| crystal | case | method | CQ(²⁵Mg) [MHz] | Voronoi atomic spin population ρ [electrons] |
|---|---|---|---|---|
| periclase (magnesia) | titanium-on-magnesium substitution neighboring a nitrogen-on-oxygen substitution, charge +2, spin 1/2, about C2v symmetry, nucleus: Mg with 5 O at 2.06 to 2.10 Å and 1 N at 2.25 Å, 2.25 Å from the atom with the most spin | r2SCAN on HSE06 geometries | 1.02 | -0.004 |